DFT results

r2SCAN gives monoclinic Ag<sub>2</sub>In<sub>4</sub>Ni<sub>2</sub>BiSb<sub>3</sub> (space group #5) (remark: doubtful: the cell and its end members may not have kept one structure) an energy of mixing from AgIn2NiBi2 and AgIn2NiSb2 in the F222 structure of -9.415 meV/atom.